[r2SCAN meta-GGA] Ag2SnGeSi2P6 (P1): DOS within ~0.4 eV of EF = 0.091 states/eV per atom, Hill-averaged shear modulus GH = 37.26 GPa, Hill Young's modulus EH = 96.97 GPa, energy of mixing ΔE_mix (reference states: AgGeSiP3 and AgSnSiP3, both in space group Cm) = 3.668 meV per atom, Poisson's ratio (Hill) = 0.301, aggregate compressional wave velocity VP = 5.534 km/s
[DFT (PBEsol)] LaTa6Sn6 (P6/mmm), neutral missing Sn atom (site 3 of 3), 26 atoms/cell: DOS within ~0.4 eV of EF = 0.467 states/eV per atom
[r2SCAN meta-GGA] Ir3RhIn4 (I4/mmm), neutral Ir vacancy (14-fold site), 32-atom cell: DOS within ~0.4 eV of EF = 0.449 states/eV per atom
[r2SCAN meta-GGA] Hf5Ti2C7 (P-1), Na substituting for Hf (site 3 of 3), 1 in 10: DOS within ~0.4 eV of EF = 0.256 states/eV per atom